Computed values

Compound & Symmetry & System & Theory & Remark & Result \\
\hline
rhombohedral Sb$_{3}$Te$_{4}$ & R$\bar{3}$m, no. 166 & - & r²SCAN+D4 & - & DOS near E$_{F}$ (about ±0.2 eV) 0.491 states/eV per atom \\
Sr2BiSbO6 & R-3 & at 8 GPa & HSE06 hybrid DFT & - & average electron effective mass 0.47 m_0 \\
monoclinic HfTi$_{3}$O$_{8}$ & Cm, no. 8 & (100) biaxial strain, ε = +1% & r2SCAN meta-GGA & - & ΔE vs. the undeformed cell 2.059 meV atom⁻¹; half-trace of the in-plane stress tensor (compression negative) 2.878 GPa \\
trigonal Be$_{3}$ZnS$_{2}$Te$_{2}$ & P3m1, no. 156 & - & AK13 & - & mean high-frequency relative permittivity 5.892; long-wavelength index of refraction (isotropic average) 2.427; birefringence (n$_{e}$ − n$_{o}$) -0.001 \\
tetragonal Mg$_{2}$Y$_{3}$ & P4/mmm, no. 123 & 6 GPa & DFT-LDA & - & DOS near E$_{F}$ (about ±0.2 eV) 1.079 states/eV per atom \\
trigonal Ga$_{6}$TeSe$_{2}$S$_{3}$ & P3m1, no. 156 & +0.5% axial strain in the [1$\bar{1}$00] direction & HSE06+D3 & - & theoretical bandgap 0.83 eV \\
tetragonal Cu$_{2}$CrSe$_{4}$ & I$\bar{4}$2m, no. 121 & uniaxial [001] strain of +2%, laterally clamped & HSE06 hybrid DFT & - & theoretical bandgap 0.88 eV \\
SmFe2C2 & #139 & +3% isotropic strain within the (100) plane & r2SCAN meta-GGA & doubtful & DOS near E$_{F}$ (about ±0.2 eV) 0.982 states/eV per atom; degree of spin polarisation around E$_{F}$ 66.76 %; largest atomic spin magnetic moment 5.351 Bohr magnetons \\
orthorhombic MgHg$_{2}$ZnSe$_{4}$ & Fmm2, no. 42 & - & MACE-MPA-0 (machine-learned potential) & - & volume per atom 28.1 Å³/atom \\
cubic TiAg & Pm$\bar{3}$m, no. 221 & - & RPA@PBEsol & doubtful: it includes the strain energy of another functional's geometry & energy difference ΔE with respect to the P4/mmm phase 27.51 meV atom⁻¹ \\
orthorhombic zinc germanium arsenide & Ama2, no. 40 & - & r²SCAN+D3(BJ) & doubtful: it includes the strain energy of another functional's geometry & energy relative to the ordered I$\bar{4}$2d structure 40.45 meV atom⁻¹ \\
tetragonal VNi & I4$_{1}$/amd, no. 141 & - & SevenNet-0 (machine-learned potential) & - & G$_{H}$ 33.00 GPa; VRH Young's modulus 93.72 GPa; relative energy E$_{rel}$ vs. the CsCl-type polymorph -124.9 meV atom⁻¹; Hill-averaged Poisson ratio 0.420; longitudinal wave speed c$_{L}$ in a polycrystal 5.631 km/s; aggregate shear-wave velocity V$_{S}$ 2.094 km/s \\